| compound | symmetry | case | functional | remark | result |
|---|---|---|---|---|---|
| restructured amorphous Si3N4 with fluorine and NH | - | one impact of a neutral 35 eV Ar atom, incident along the normal, aimed at a point 0.1 Å from the middle of the widest gap between the top atoms, on a line that passes 0.24 Å from H 1.7 Å below the top and 0.37 Å from N 2.5 Å below the top, slab at 0 K, depths below the host's highest atom, negative above it | r²SCAN molecular dynamics | the slab is thin for this impact; one trajectory, not a mean; a learned potential made the glass | depth coordinate of the projectile at time 32.4 fs 1.95 angstrom; depth coordinate of the projectile at time 44.7 fs 2.49 angstrom; depth coordinate of the projectile at time 80.7 fs 3.03 angstrom; depth coordinate of the projectile at time 142.8 fs 1.41 angstrom; depth coordinate of the projectile at time 193.9 fs -0.38 angstrom; depth coordinate of the projectile at time 227.1 fs -1.56 angstrom |
| GeSe in the amorphous state | - | one H2O molecule, at one cell's bottleneck, in a ring of 8 Ge and 6 Se atoms, centred 2.29 Å from the nearest atom of the undisturbed glass, closest contact O to Ge 2.09 Å, at the transition state | r²SCAN+rVV10 | a learned potential made the glass; a lower path may be missing | net Bader charge on the molecule -0.07 e; internuclear distance of the longest bond in the molecule 1.006 angstrom; maximum atomic displacement of the glass 1.54 angstrom; deformation energy of the glass 1.33 eV |
| amorphous SiOCN with 11% H (modelled as Si40O40N18C10H14) | - | reaction Si-C + HCl → Si-Cl + H-C of one molecule with one Si-C bond, at one 1.98 Å bond picked for a low transition state, with the attacked Si bonded to 3 O and 1 C, and the leaving C to 2 H and 2 Si at angles of 101°, 102° and 140° to the bond, before the molecule comes | r²SCAN+rVV10 | the glass is a bond-switching model | Bader charge on Si at the site of attack 3.09 e; atoms-in-molecules (AIM) net charge of the leaving carbon -1.33 e |
| V_O close to the interface of SiO2 with unstrained Si0.25Ge0.75(001) | - | 5.4 Å into the amorphous SiO2 from interface 1, total charge 0, reaction: Si-Si + H2 → Si-H + H-Si | RPBE | one path at one site in one model; may include a change elsewhere in the stack; not checked against measurements | forward barrier height 2.11 eV; reverse energy barrier 2.99 eV; reaction energy -0.88 eV |
| non-crystalline In-Ga oxide of metal composition In:Ga = 1:2 | - | O atom (bonded to 3 Ga at 1.82 to 2.04 Å), defect-free, quenched sample 3 | HSE06 on r²SCAN geometries | such values missed their lab check; a learned potential made the glass | ¹⁷O quadrupolar coupling constant C_Q 5.37 MHz |
| In2O3 in the amorphous state | - | In atom (bonded to 6 O; 3.62 Å from the defect) at interstitial H (charge +1; as a hydroxyl; nearest metals In at 2.6 Å, In at 2.6 Å, In at 2.6 Å, In at 2.7 Å and In at 2.8 Å) | LAK on r²SCAN geometries | such values missed their lab check, which had only other elements; a learned potential made the glass | C_Q (e²qQ/h) of ¹¹⁵In 168 MHz |
| Pb2ZrTiO6 | R3m | Rh on Ti's site | DD-RSH-CAM | less sure for a partly filled d or f shell; a charge may not be stable | donor level (+/0) above Ev 0.86 eV; donor level (+/0) below Ec 3.56 eV; acceptor level (0/-) above Ev 1.01 eV; acceptor level (0/-) below Ec 3.41 eV |
| freestanding (100)-oriented Hf0.5Zr0.5O2 thin film 6 cation layers thick, cut from the ferroelectric orthorhombic Pca2_1 phase | - | polar axis c, Hf and Zr in alternate planes, 1×2 cell, bare, doped with 1 Ba for Hf and 1 O vacancy per 51 Å² cell, dopants in the middle layers | LDA on r²SCAN+rVV10 geometries | not checked against measurements; its sign can depend on which middle layer the dopants took | doping-induced shift in the vacuum-level offset (high-E_vac side minus low-E_vac side, as assigned before doping) -0.78 eV |
| BN | F-43m | S on N's site next to a vacancy of N, charge +1, spin 1/2, about Cs symmetry, nucleus: B with 4 N at 1.55 to 1.57 Å, 2.45 Å from the atom with the most spin, mean of 2 alike | hybrid DFT (HSE06) | a lower, rearranged state exists; in a test radical the isotropic part was over 25% off the all-electron value | principal ¹¹B hyperfine coupling constant of smallest magnitude 7.14 MHz; intermediate-magnitude principal value of the ¹¹B hyperfine tensor 7.37 MHz; principal ¹¹B hyperfine coupling constant with the largest absolute value 10.4 MHz; core-polarization correction to the ¹¹B Fermi-contact hyperfine coupling -0.71 MHz |
| the gas-phase silylation Co(tmeda)Cl2 + SiHCl3 → Co(SiCl3)(tmeda)Cl + HCl | - | tmeda: tetramethylethylenediamine | transition-state theory with Eckart tunneling on ωB97M-V//ωB97X-D3(BJ) | not checked against measurements | log10 of the reaction efficiency k/k_coll at 100 °C in the high-pressure limit -27.4; log10 of the reaction efficiency k/k_coll at 200 °C in the high-pressure limit -22.9; log10 of the reaction efficiency k/k_coll at 300 °C in the high-pressure limit -19.9; log10 of the reaction efficiency k/k_coll at 400 °C in the high-pressure limit -17.8 |
| amorphous InGaZnO_x (In/Ga/Zn molar ratio 1/1/4) | - | O atom (bonded to 1 In, 1 Ga and 1 Zn; 2.97 Å from the defect) at an O vacancy (charge +2; the missing O was bonded to 1 In, 1 Ga and 2 Zn; nearest metals Zn at 2.6 Å, In at 2.6 Å, Ga at 2.7 Å, Zn at 2.8 Å and Ga at 3.2 Å) | DFT (r2SCAN) | not checked against measurements; a learned potential made the glass; without the cell's charged background, about 0.2 eV higher per unit of positive charge; with the core hole its sign may differ | ΔEB(O 1s, initial state) with respect to the pristine-film O average 0.25 eV; initial-state O 1s core-level binding energy shift relative to the same atom in the defect-free structure 0.38 eV |
| ferroelectric orthorhombic hafnium dioxide | - | Ta_Hf defect, charge -2, spin 1/2, about C1 symmetry, nucleus: Ta with 6 O at 2.06 to 2.37 Å, part of the defect and with the most spin | PBEsol on HSE06 geometries | this charge is never the stable one; the electron may be partly the host's own | spin density integrated over the atom's Voronoi cell 0.530 electrons |